Computed values

At the RPBE level, trigonal CdMg2Se3 in P-3m1 shows a lowest Γ-point phonon frequency excluding acoustic modes (imaginary reported as negative) of 53.31 cm^-1.
According to r2SCAN meta-GGA, hexagonal tungsten dinitride (WN2) in P-6m2 (uniaxial [1-100] strain of +1%) has a lowest Γ-point phonon frequency excluding acoustic modes (imaginary reported as negative) of 558.7 cm^-1, a mean clamped-ion dielectric constant of 13.29 and a directionally averaged long-wavelength refractive index of 3.646.
According to PET-MAD-S 1.6+D3(BJ) (machine-learned potential), 2H-zinc sulfide has a lowest Γ-point phonon frequency excluding acoustic modes (imaginary reported as negative) of 67.66 cm^-1.
At the rigid-ion Morse (force field) level, t-zirconia ((001)-plane biaxial strain: -2.4%) (remark: doubtful) shows a lowest Γ-point phonon frequency excluding acoustic modes (imaginary reported as negative) of 483.5 cm^-1.
According to r2SCAN meta-GGA, trigonal diniobium nitride (Nb2N) in P-3m1 has a lowest Γ-point phonon frequency excluding acoustic modes (imaginary reported as negative) of 139.3 cm^-1.
At the DFT (PBEsol) level, monoclinic AsGa6P4Sb in Cm shows a lowest Γ-point phonon frequency excluding acoustic modes (imaginary reported as negative) of 63.62 cm^-1.
According to DFT (PBE), hcp iron in P6_3/mmc ((10-10)-plane biaxial strain: +2.25%) (remark: doubtful) has a lowest Γ-point phonon frequency excluding acoustic modes (imaginary reported as negative) of 216.9 cm^-1.
At the GFN1-xTB (tight binding) level, SnGeSi4 in P3m1 (+1.5% uniaxial strain along [1-100], other dimensions held) shows a lowest Γ-point phonon frequency excluding acoustic modes (imaginary reported as negative) of 44.03 cm^-1.